{"compound": "rock-salt lead(II) selenide", "space_group": "Fm-3m", "system": "neutral selenium antisite on the lead site (Se_Pb), calculated in a cell of 32 atoms", "method": "r²SCAN", "mean outward NN displacement Δr around the defect [Å]": -0.010, "greatest distance moved by any host atom [Å]": 0.010}
{"compound": "R8 silicon", "space_group": "R-3", "system": "neutral single vacancy (V_Si) (site 2 of 2), calculated in a cell of 32 atoms", "method": "PBE", "mean outward NN displacement Δr around the defect [Å]": 0.114, "greatest distance moved by any host atom [Å]": 0.706}
{"compound": "rhombohedral Si2CGe", "space_group": "R3m", "system": "neutral carbon vacancy (V_C), calculated in a cell of 28 atoms", "method": "PBE", "mean outward NN displacement Δr around the defect [Å]": -0.239, "greatest distance moved by any host atom [Å]": 1.449}
{"compound": "In5Sn", "space_group": "R32", "system": "neutral In vacancy (next to 10 In and 2 Sn), under +2% of biaxial strain in the (0001) plane, 24-atom cell", "method": "PBEsol", "mean outward NN displacement Δr around the defect [Å]": -0.051, "greatest distance moved by any host atom [Å]": 0.138}
{"compound": "HfNbCN", "space_group": "R3m", "system": "neutral N vacancy, 28-atom cell", "method": "r²SCAN", "mean outward NN displacement Δr around the defect [Å]": 0.057, "greatest distance moved by any host atom [Å]": 0.076}
{"compound": "hexagonal AlBNP", "space_group": "P-6m2", "system": "neutral boron antisite on the phosphorus site (B_P), calculated in a cell of 48 atoms", "method": "PBE+D3(BJ)", "mean outward NN displacement Δr around the defect [Å]": -0.131, "greatest distance moved by any host atom [Å]": 0.131}
{"compound": "trigonal InGa2As3", "space_group": "P3m1", "system": "neutral indium antisite on the gallium site (In_Ga) (site 2 of 2), calculated in a cell of 24 atoms", "method": "PBE", "mean outward NN displacement Δr around the defect [Å]": 0.110, "greatest distance moved by any host atom [Å]": 0.144}
{"compound": "orthorhombic Si2GeSn", "space_group": "Pmm2", "system": "neutral tin vacancy (V_Sn), 32-atom supercell at +2% (001) epitaxial strain, {001} in tetragonal indexing", "method": "LDA", "mean outward NN displacement Δr around the defect [Å]": -0.419, "greatest distance moved by any host atom [Å]": 0.554}
{"compound": "hexagonal YbC6", "space_group": "P6_3/mmc", "system": "neutral carbon vacancy (V_C), calculated in a cell of 56 atoms", "method": "PBEsol", "mean outward NN displacement Δr around the defect [Å]": 0.066, "greatest distance moved by any host atom [Å]": 1.057}
{"compound": "Ga5AlN4As2", "space_group": "P3m1", "system": "neutral As-on-N antisite (site 3 of 4), 36-atom cell", "method": "r²SCAN", "mean outward NN displacement Δr around the defect [Å]": 0.322, "greatest distance moved by any host atom [Å]": 0.350}
{"compound": "orthorhombic VTaO4", "space_group": "Cmmm", "system": "neutral vanadium antisite on the tantalum site, calculated in a cell of 24 atoms", "method": "PBE", "mean outward NN displacement Δr around the defect [Å]": 0.015, "greatest distance moved by any host atom [Å]": 0.111}
{"compound": "tetragonal BaSr2Ti3O9", "space_group": "P4/mmm", "system": "neutral oxygen vacancy (V_O) (site 4 of 4), calculated in a cell of 30 atoms", "method": "PBEsol", "mean outward NN displacement Δr around the defect [Å]": 0.092, "greatest distance moved by any host atom [Å]": 0.167}
{"compound": "rhombohedral MgBeZn2S4", "space_group": "R3m", "system": "neutral zinc vacancy (V_Zn) (site 1 of 2), calculated in a cell of 32 atoms", "method": "PBEsol", "mean outward NN displacement Δr around the defect [Å]": -0.086, "greatest distance moved by any host atom [Å]": 0.176}
{"compound": "orthorhombic TaNbO5", "space_group": "Pmm2", "system": "neutral niobium antisite on the tantalum site (Nb_Ta), calculated in a cell of 28 atoms", "method": "PBE", "mean outward NN displacement Δr around the defect [Å]": -0.001, "greatest distance moved by any host atom [Å]": 0.035}
{"compound": "hexagonal pentatitanium trisilicide", "space_group": "P6_3/mcm", "system": "neutral titanium vacancy (V_Ti) (8-fold site), calculated in a cell of 32 atoms", "method": "PBEsol", "mean outward NN displacement Δr around the defect [Å]": -0.068, "greatest distance moved by any host atom [Å]": 0.123}
{"compound": "orthorhombic TaWMo2S8", "space_group": "Pmm2", "system": "neutral molybdenum vacancy (V_Mo) (site 2 of 2), calculated in a cell of 24 atoms", "method": "PBE+D3(BJ)", "mean outward NN displacement Δr around the defect [Å]": 0.023, "greatest distance moved by any host atom [Å]": 0.061}